Simulation summary

strontium hexaaluminate (SrAl12O19); r2SCAN+rVV10; net spin moment: 0.00 μB/atom
Ge3Te4 [R-3m]; r2SCAN+rVV10; net spin moment: 0.00 μB/atom